Formula	Symmetry	Method	Remark	E_mix (ref. Na2Se and Na2O, both Fm-3m) [meV/atom]
Na8SeO3	Pm-3m	r2SCAN	doubtful: the cell and its end members may not have kept one structure	106.1